Calculated properties

W(110) [Pm$\bar{3}$n]/Cu(110) [Fm$\bar{3}$m] interface, lattice match 2
functional: r2SCAN+rVV10
work of separation: 4.39 J/m²
shortest distance across: 2.44 Å
contact potential: 0.179 eV

LaCd(110) [Pm$\bar{3}$m] on top of Cu$_2$S(100) [P4$_3$2$_1$2]
functional: r2SCAN+rVV10 with HSE06 band edges
remark: this method failed a lab check: a barrier's change between two metals on one substrate
electron barrier: 0.477 eV
hole barrier: 0.839 eV